Computed values

CdGaAsSe in R3m | DFT-HSE06 | calculated electronic band gap 1.03 eV